First-principles data

DFT-PBEsol gives In2AuBi3 [Cm] a mean distance from the Au site to its 5 nearest neighbours of 2.933 Å.